DFT results

crystal	case	theory	remark	In 3d XPS binding energy shift vs. the mean over In atoms in the defect-free film [eV]
amorphous InGaZnO4 of low density (5.24 g/cm³)	In atom (neighbours O at 2.10, 2.14, 2.17, 2.19, 2.25 and 2.33 Å; nearest metal Zn at 3.00 Å), defect-free, quenched sample 2	r2SCAN ΔSCF	not checked against measurements; a learned potential made the glass	-0.04